crystal  case  theory  remark  ¹⁷O C_Q [MHz]
InGaZnO4 in a low-density amorphous state at 4.75 g/cm³  O atom (bonded to 1 In and 2 Ga at 1.83 to 2.16 Å), non-defective cell, melt-quench realization 3  r²SCAN with semicore states  such values missed their lab check; a learned potential made the glass  5.95